With DFT-HSE06, we obtain for a hafnium-for-aluminum substitution adjacent to a hafnium-for-aluminum substitution in theta-aluminum(III) oxide (charge +1, spin 1/2, on the Al site with 6 O at a mean 1.93 Å and the Al site with 6 O at a mean 1.93 Å, about Cs symmetry, nucleus: O with 2 Al at 1.79 to 1.94 Å and 2 Hf at 2.15 to 2.16 Å, 2.15 Å from the atom with the most spin) a ¹⁷O isotropic hyperfine coupling constant of 2.39 MHz, an anisotropic part b of the ¹⁷O hyperfine interaction (A∥ = a$_{iso}$ + 2b) of -4.35 MHz, an eQV_zz/h at the ¹⁷O nucleus of -1.74 MHz, a η$_{Q}$ of 0.27, a spin-up minus spin-down electron count in the atom's Voronoi cell of 0.066 electrons and a p-orbital spin population in the atom's PAW sphere of 0.001 electrons.
With r2SCAN on HSE06 geometries, we obtain for an aluminum-for-hafnium substitution adjacent to a sulfur-for-oxygen substitution in monoclinic hafnium(IV) oxide [#14] (charge 0, spin 1/2, on the O site with 3 Hf at a mean 2.08 Å, about C1 symmetry, nucleus: O with 3 Hf at 2.09 to 2.12 Å, 3.04 Å from the atom with the most spin) (remark: this charge is never the stable one; in a test radical the isotropic part was over 25% off the all-electron value) a ¹⁷O isotropic hyperfine coupling constant of -6.02 MHz and an anisotropic part b of the ¹⁷O hyperfine interaction (A∥ = a$_{iso}$ + 2b) of -3.48 MHz.
Calculations on a gold-for-zirconium substitution in monoclinic zirconium(IV) oxide [#14] (charge +2, spin 1/2, about C1 symmetry, nucleus: O with 1 Au at 2.04 Å and 3 Zr at 2.19 to 2.42 Å, 2.71 Å from the atom with the most spin) with DFT-HSE06 yield a ¹⁷O isotropic hyperfine coupling constant of -4.08 MHz, an anisotropic part b of the ¹⁷O hyperfine interaction (A∥ = a$_{iso}$ + 2b) of -4.45 MHz, an eQV_zz/h at the ¹⁷O nucleus of -8.34 MHz, a η$_{Q}$ of 0.19, a spin-up minus spin-down electron count in the atom's Voronoi cell of 0.024 electrons and a s contribution to the site's PAW-sphere spin magnetisation of 0.001 electrons.
Calculations on an aluminum-for-zirconium substitution adjacent to a nitrogen-for-oxygen substitution in hafnium zirconate [#7] (polar orthorhombic phase, Hf and Zr in alternate (001) planes, charge +1, spin 1/2, on the O site with 1 Hf and 2 Zr at a mean 2.11 Å, about C1 symmetry, nucleus: O with 1 Al at 1.92 Å and 2 Hf at 2.06 to 2.13 Å, 2.68 Å from the atom with the most spin) with DD-PBE0 on HSE06 geometries yield a ¹⁷O isotropic hyperfine coupling constant of -4.95 MHz, an anisotropic part b of the ¹⁷O hyperfine interaction (A∥ = a$_{iso}$ + 2b) of -3.17 MHz, an eQV_zz/h at the ¹⁷O nucleus of 1.87 MHz and a spin-up minus spin-down electron count in the atom's Voronoi cell of 0.018 electrons.
With DD-PBE0 on HSE06 geometries, we obtain for a lithium-for-gallium substitution adjacent to a tin-for-gallium substitution in monoclinic gallium sesquioxide (charge +1, spin 1, on the Ga site with 4 O at a mean 1.84 Å and the Ga site with 6 O at a mean 2.00 Å, about Cs symmetry, nucleus: O with 2 Ga at 1.89 to 2.01 Å and 1 Li at 1.93 Å, with the most spin, mean of 2 alike) a ¹⁷O isotropic hyperfine coupling constant of -30.0 MHz, an anisotropic part b of the ¹⁷O hyperfine interaction (A∥ = a$_{iso}$ + 2b) of -64.3 MHz, an eQV_zz/h at the ¹⁷O nucleus of -12.8 MHz and a spin-up minus spin-down electron count in the atom's Voronoi cell of 0.844 electrons.